Relaxed structures from a DFT study of Ga on As's site near the interface of Al2O3 on cation-terminated In0.5Ga0.5As(001)

They can include metastable forms and reference structures, such as a clean host or a free molecule. Learned potentials proposed many of the starting structures, and made any amorphous part.

A periodic cell (Al116As95Ga57H4In56O196, charge +1, net moment 1 μB), relaxed in HSE06:
524
Lattice="11.849 11.7451 0 -11.849 11.7451 0 0.4268 0.5867 31.418" pbc="T T T"
In -5.246 5.739 0.029
Ga -2.749 3.158 0.068
O -3.496 10.953 0.092
In -11.378 11.847 0.124
In 0.59 11.987 0.056
In -5.461 17.611 0.066
O 7.907 10.629 0.157
H -6.303 14.08 0.206
In -0.458 6.696 0.263
In -0.529 18.388 0.333
Ga 3.105 15.019 0.446
In 6.146 11.863 0.45
Ga -2.754 12.662 0.619
Ga 2.376 3.604 0.68
Ga -3.694 15.026 0.8
Ga 2.959 9.217 0.932
Ga -8.842 9.289 0.937
Ga 8.963 9.294 0.893
Ga -2.715 9.384 0.909
As 4.343 4.818 1.533
As -1.588 4.765 1.641
As 4.578 16.61 1.635
As -4.274 7.618 1.735
As -7.218 10.89 1.677
As 7.691 13.574 1.662
As -1.704 16.46 1.704
As 1.556 7.491 1.828
As 1.572 19.258 1.785
As 7.548 7.498 1.854
As 10.578 10.766 1.925
As -10.186 13.395 1.905
As 1.758 13.492 1.87
As -1.07 10.741 2.027
As 4.482 10.682 2.045
In -5.626 15.01 2.807
In -5.93 9.182 3.14
In 0.058 15.037 3.097
In 6.038 15.051 3.143
In 0.005 3.255 3.181
Ga 3.056 6.111 3.233
Ga -2.943 6.163 3.237
Ga 9.045 12.125 3.24
Ga 3.111 17.915 3.215
In 6.023 9.016 3.345
Ga -8.605 12.02 3.326
In 0.177 20.875 3.341
Ga -2.666 12.037 3.359
Ga 3.041 12.141 3.433
Ga -2.874 17.866 3.362
In 0.213 9.033 3.47
As -4.191 10.537 4.626
As -7.226 13.643 4.559
As 1.72 16.419 4.63
As 1.691 4.64 4.665
As -4.251 4.695 4.724
As -1.524 7.582 4.737
As 4.359 7.605 4.747
As -7.441 7.697 4.683
As 7.669 10.575 4.669
As -1.465 13.645 4.746
As 4.518 13.591 4.739
As -4.3 16.393 4.711
As -1.485 19.406 4.732
As -1.528 1.848 4.751
As -10.072 10.612 4.765
As 1.762 10.578 4.857
Ga 3.158 3.219 6.099
In -5.846 6.212 6.138
In -5.761 12.077 6.077
In 0.151 17.912 6.133
In 0.121 0.335 6.15
Ga -2.882 3.274 6.229
In 0.124 6.131 6.169
In 6.023 6.153 6.176
Ga -8.762 9.13 6.22
Ga -2.877 9.103 6.17
Ga 9.01 9.131 6.186
In 6.072 12.035 6.161
In 0.091 12.092 6.191
Ga -2.891 15.02 6.212
Ga 3.079 15.012 6.17
Ga 3.088 9.095 6.283
As 1.755 1.784 7.596
As 4.429 4.698 7.638
As -4.24 7.642 7.64
As 7.62 7.654 7.626
As -7.358 10.623 7.608
As -1.503 10.582 7.621
As 10.373 10.609 7.629
As 1.723 13.534 7.645
As -1.468 16.473 7.629
As 4.433 16.482 7.63
As 1.708 19.388 7.643
As -1.476 4.704 7.67
As 1.685 7.613 7.671
As 4.482 10.586 7.67
As -4.214 13.496 7.65
As 7.626 13.508 7.668
In 0.138 3.213 9.097
Ga 3.069 6.147 9.113
Ga -2.857 6.182 9.105
In -5.825 9.126 9.104
In 0.073 9.106 9.098
In 6.045 9.098 9.135
Ga -8.758 12.048 9.08
Ga -2.852 12.032 9.117
Ga 9.012 12.044 9.122
Ga 3.077 12.051 9.108
In -5.816 14.976 9.097
In 0.103 14.986 9.107
In 6.017 14.998 9.098
Ga -2.841 17.935 9.083
Ga 3.07 17.925 9.105
In 0.091 20.855 9.09
As -10.159 10.584 10.54
As 1.678 10.576 10.548
As -4.209 16.465 10.548
As -4.22 4.715 10.567
As 1.689 4.713 10.578
As -1.49 7.624 10.588
As 4.446 7.6 10.577
As -4.215 10.558 10.582
As 7.647 10.564 10.585
As -7.414 13.519 10.568
As -1.477 13.499 10.58
As 4.434 13.527 10.573
As 10.388 13.501 10.585
As 1.687 16.477 10.566
As -1.482 19.376 10.577
As 4.447 19.368 10.572
Ga 3.057 3.245 12.012
Ga -2.838 3.252 12.017
Ga -2.876 9.065 12.045
Ga 3.023 9.063 11.974
Ga 8.986 9.067 12.044
In -5.787 12.071 12.02
In 6.067 12.074 12.017
Ga -2.843 15.002 12.013
Ga 3.047 15.004 12.006
Ga 3.021 20.817 11.975
In -5.792 6.177 12.07
In 0.108 6.167 12.078
In 6.069 6.163 12.069
In 0.104 12.024 12.067
In 11.962 12.016 12.069
In 0.108 17.921 12.075
As -7.435 10.537 13.36
As 4.418 10.535 13.353
As 1.673 1.829 13.491
As -1.47 4.672 13.543
As 4.441 4.68 13.491
As -1.516 10.517 13.499
As 10.338 10.516 13.505
As -4.209 13.574 13.486
As 1.669 13.581 13.486
As 7.644 13.57 13.49
As -1.472 16.422 13.539
As 4.432 16.433 13.489
As -4.186 7.602 13.585
As 1.684 7.659 13.55
As -4.18 19.347 13.58
As 1.679 19.411 13.552
Ga -8.761 12.03 14.766
Ga 3.09 12.034 14.755
Ga 3.072 6.136 14.94
In -5.86 9.153 14.884
In 5.996 9.152 14.88
Ga -2.853 12.056 14.891
Ga 8.998 12.053 14.9
Ga 3.061 17.884 14.942
In -0.028 9.011 15.044
In -5.858 14.96 14.997
In 5.985 14.961 14.99
In 0.095 3.237 15.083
Ga -2.815 6.08 15.069
In 0.091 14.989 15.081
Ga -2.813 17.831 15.073
In -0.03 20.757 15.056
As -10.24 10.713 16.218
As 1.613 10.712 16.204
As -4.393 10.776 16.302
As 7.457 10.77 16.31
As -7.32 13.242 16.332
As 4.523 13.245 16.33
As 4.519 7.582 16.38
As 4.506 19.33 16.38
As 1.776 4.712 16.485
As -1.474 13.368 16.48
As 10.379 13.366 16.486
As -4.194 16.301 16.53
As 7.654 16.294 16.523
As 1.765 16.463 16.492
As -1.444 7.457 16.668
As -1.447 19.205 16.682
Ga 2.906 9.061 17.405
Ga 2.899 20.807 17.417
Ga -3.092 9.109 17.476
Ga 8.754 9.111 17.502
Ga -8.767 14.664 17.631
Ga 3.07 14.664 17.629
In -5.435 6.443 17.78
In -5.428 18.193 17.802
In 0.418 0.509 17.994
In 0.422 12.257 17.975
Ga -2.973 14.583 18.003
Ga 8.876 14.58 18.005
O 1.543 8 18.152
O 1.536 19.752 18.171
In 0.499 6.193 18.285
In -5.751 12.145 18.265
In 6.097 12.144 18.266
In 0.496 17.942 18.305
O -4.468 8.157 18.37
O 7.387 8.156 18.405
O 1.634 2.122 18.582
O 1.62 13.873 18.589
O 7.857 13.244 18.923
O -3.998 13.254 18.927
O 4.336 15.084 18.949
H -2.215 3.717 19.038
O -7.5 15.084 18.953
H -2.206 15.452 19.042
O -9.016 10.028 19.098
O 2.832 10.024 19.086
O -3.091 10.151 19.107
O 8.76 10.155 19.128
O 3.39 6.02 19.519
O 3.365 17.764 19.525
Al 1.379 8.984 19.582
O 4.365 12.448 19.593
O -7.474 12.451 19.606
Al 1.376 20.741 19.598
Al -4.621 9.29 19.732
O 5.745 10.249 19.683
O -6.104 10.253 19.669
O 0.735 4.616 19.75
Al 4.598 4.843 19.798
O -0.321 9.332 19.829
Al 7.233 9.293 19.767
O 0.718 16.362 19.771
Al 4.58 16.59 19.79
O -5.756 17.569 19.801
O 6.068 17.581 19.776
O -0.188 11.756 19.897
O 11.667 11.756 19.918
O -0.321 21.08 19.859
Al 1.174 2.955 20.063
Al -1.643 10.619 20.097
Al 10.21 10.623 20.121
Al -7.782 10.793 20.142
Al 4.062 10.791 20.135
Al 1.166 14.703 20.076
O -0.033 6.951 20.453
O -0.043 18.699 20.471
Al -7.45 14.006 20.563
Al 4.397 13.999 20.56
Al -3.797 13.231 20.737
Al 8.047 13.218 20.736
O -0.348 2.484 20.833
O 2.303 8.321 20.939
O -5.541 13.971 20.912
O 6.301 13.955 20.894
O -0.351 14.232 20.866
Al 3.117 6.806 21
Al 3.107 18.563 21.002
O 2.292 20.078 20.959
O 2.623 2.927 21.079
O -2.243 12.227 21.096
O 9.609 12.224 21.108
O 2.621 14.675 21.083
Al 0.48 5.504 21.229
O -4.636 8.205 21.171
O 7.212 8.205 21.211
Al 0.471 17.256 21.25
Al -5.629 6.709 21.341
Al -0.817 8.327 21.313
Al -0.816 20.075 21.343
Al 6.225 6.702 21.368
O -2.228 9.53 21.394
O -7.077 15.776 21.386
O 4.772 15.773 21.376
O -2.236 21.271 21.412
O -3.246 14.843 21.508
O 8.6 14.832 21.495
Al -0.389 12.54 21.563
Al 11.461 12.555 21.592
O -8.632 10.637 21.806
O 3.204 10.635 21.792
Al -1.523 3.265 21.94
O 7.383 11.938 21.913
O -4.461 11.96 21.921
Al -5.09 15.449 21.91
Al 6.744 15.434 21.893
O 2.142 5.65 21.994
O 4.573 6.894 21.989
Al -1.524 15.022 21.971
O 2.138 17.409 22.001
O 4.573 18.659 21.98
O -0.869 4.897 22.215
O -7.511 12.976 22.166
O 4.333 12.959 22.159
O -0.876 16.657 22.243
O 6.953 17.18 22.34
Al 3.095 4.067 22.425
O -1.937 7.378 22.444
O -10.578 12.669 22.38
O 1.254 12.676 22.379
Al 3.099 15.824 22.423
O -4.884 17.187 22.384
Al -3.333 8.545 22.461
O 0.365 9.03 22.491
Al 2.183 9.249 22.454
O -1.93 19.125 22.483
Al -3.328 20.285 22.497
O 0.36 20.77 22.532
Al 2.178 21.007 22.478
Al -5.824 12.882 22.572
Al 6.019 12.852 22.576
Al -2.831 11.492 22.788
Al 9.02 11.48 22.79
Al -8.941 12.138 22.788
Al 2.893 12.136 22.785
O -0.946 11.437 22.992
O 10.905 11.425 23.007
O -0.82 2.344 23.282
O -0.839 14.146 23.343
O 6.555 14.451 23.345
O -5.28 14.472 23.37
Al -1.575 6.006 23.455
Al -1.568 17.759 23.505
O 1.627 3.729 23.587
O 2.91 8.079 23.603
O -3.294 9.957 23.638
O 1.632 15.488 23.581
O 2.925 19.85 23.621
O 4.173 4.708 23.725
O 8.582 9.953 23.663
O 4.171 16.485 23.712
Al 1.031 2.057 23.773
Al 3.83 6.53 23.791
O -4.224 7.67 23.795
Al -0.033 10.191 23.777
Al 1.019 13.82 23.768
Al 3.846 18.304 23.776
Al -0.039 21.936 23.819
O 8.884 12.886 23.947
O -4.189 19.415 23.858
Al -4.568 5.976 24.032
O -2.959 12.888 23.966
O 1.785 10.287 24.06
Al -4.579 17.727 24.085
O 1.782 22.04 24.087
O -2.893 5.164 24.241
O -5.656 12.24 24.332
O 6.205 12.22 24.341
O 2.813 13.01 24.345
O -2.879 16.91 24.315
O -0.121 6.342 24.43
O -9.019 13.004 24.354
O -0.101 18.088 24.465
Al -4.459 13.524 24.578
Al 7.381 13.519 24.561
Al 1.175 5.101 24.674
O 5.332 6.795 24.688
Al 1.204 16.854 24.678
O 5.306 18.555 24.724
Al 10.327 13.433 24.918
Al -1.526 13.46 24.964
Al -3.678 8.911 25.055
Al 2.386 8.926 25.062
Al 8.217 8.93 25.097
Al 2.389 20.679 25.089
O 0.262 1.457 25.238
O 2.606 5.95 25.205
O -0.869 9.499 25.161
O 0.262 13.241 25.248
Al -6.786 16.321 25.248
Al 5.053 16.357 25.25
O 6.802 16.525 25.246
O 2.627 17.735 25.205
O -0.841 21.276 25.244
O -5.506 9.518 25.333
O 6.382 9.542 25.349
O -5.033 16.517 25.31
O -2.415 7.55 25.576
O -2.366 19.284 25.625
Al -3.314 4.149 25.733
Al -0.484 7.731 25.683
Al -5.733 11.207 25.735
Al -0.458 19.477 25.74
O -1.614 3.361 25.829
Al 5.412 8.163 25.816
Al 6.132 11.225 25.794
Al 3.737 13.156 25.847
Al -3.287 15.889 25.799
Al -6.468 8.153 25.877
Al -8.121 13.139 25.866
O 7.849 14.257 26.031
O -7.184 14.706 26.031
O 4.587 14.758 26.007
O -1.579 15.113 25.966
O -3.945 14.237 26.061
O 1.219 8.293 26.198
O 3.726 8.684 26.167
O 1.227 20.047 26.226
O 3.713 20.483 26.222
O 1.028 4.293 26.257
O -2.093 12.241 26.308
O 9.775 12.253 26.295
O 1.119 16.039 26.26
O -7.235 11.722 26.5
O 4.619 11.753 26.484
O -3.294 9.707 26.645
Al -1.591 10.481 26.592
O 8.591 9.703 26.691
Al 10.288 10.501 26.696
Al 0.761 1.022 26.826
Al 0.782 12.705 26.789
O 4.48 5.35 26.851
O 0.291 11.073 26.865
Al 2.635 16.957 26.925
O 4.516 17.088 26.884
Al 2.578 5.082 26.959
Al -0.401 3.658 27.09
O -0.746 6.555 27.062
Al -2.512 6.673 27.094
O -5.317 7.515 27.111
O 6.522 7.522 27.081
O -4.881 11.956 27.13
O 2.439 13.12 27.106
O -9.413 13.153 27.116
Al -0.25 15.351 27.147
O -0.72 18.226 27.098
Al -2.476 18.365 27.119
O 0.247 22.905 27.067
O 6.998 12.02 27.171
O -3.199 5.078 27.278
Al -3.46 13.018 27.399
Al 8.472 13.046 27.372
O -3.183 16.761 27.392
Al 2.617 8.02 27.537
Al 2.588 19.861 27.609
Al 4.782 15.345 27.782
Al -7.077 15.452 27.751
O -0.232 2.065 27.885
O 1.907 6.415 27.945
O -0.2 13.723 27.889
Al -4.244 8.903 28.016
Al 7.597 8.871 28.026
O 1.905 18.228 27.965
Al 5.517 6.414 28.12
O -1.069 9.449 28.105
Al 5.569 18.072 28.133
O 3.033 3.776 28.163
O 3.025 15.689 28.243
O -1.035 21.19 28.224
Al -6.384 11.602 28.273
Al 5.519 11.872 28.332
Al 0.248 6.213 28.447
O 4.14 7.571 28.417
O -5.923 9.752 28.392
O 5.988 9.82 28.4
Al 0.466 10.211 28.358
O 4.854 13.712 28.445
O 4.143 19.281 28.417
O -3.024 7.544 28.483
O 8.681 14.431 28.521
O 6.177 16.336 28.508
Al 0.269 17.927 28.498
O -3.025 19.227 28.482
O 1.992 9.363 28.647
O -5.781 16.487 28.573
Al 0.368 22.138 28.618
O -0.066 4.492 28.676
Al 3.181 13.213 28.729
Al -8.768 13.617 28.741
O -6.952 13.931 28.67
O -3.972 14.393 28.72
Al 7.939 15.974 28.735
O 0.245 16.161 28.732
O 1.955 21.264 28.708
O 9.292 12.095 28.848
O -2.539 12.254 28.84
Al -4.05 16.14 28.852
O 3.794 11.592 29.078
O -8.07 11.807 29.069
Al -0.892 12.777 29.24
Al 10.672 13.105 29.249
Al -6.704 8.542 29.443
Al -1.871 8.547 29.434
Al 5.15 8.644 29.402
O 8.403 9.544 29.492
O -3.439 9.638 29.49
O 0.312 11.509 29.515
Al 1.779 15.546 29.539
Al -1.893 20.228 29.465
O -5.656 7.145 29.738
O -0.416 7.237 29.655
O 6.206 7.266 29.704
O -5.279 11.922 29.724
O -0.459 18.888 29.714
O -0.022 23.5 29.729
Al 2.917 10.327 29.823
Al -8.833 10.453 29.801
Al 8.141 11.206 29.825
O 6.567 12.029 29.834
Al -3.647 11.301 29.869
O 1.992 13.808 29.861
O 1.812 2.133 29.963
Al 0.687 3.518 29.992
In -5.483 13.887 30.172
O -3.533 4.784 30.428
O -0.917 2.674 30.54
O 4.123 9.295 30.634
O -7.689 9.356 30.596
O -3.842 16.615 30.586
O -0.873 13.472 30.848
O 2.18 16.438 30.944
O 1.445 4.714 31.033
O -1.382 8.899 31.131
H 4.572 14.708 31.061
O -1.447 20.571 31.178
O -9.672 10.829 31.278
O 2.188 10.82 31.324
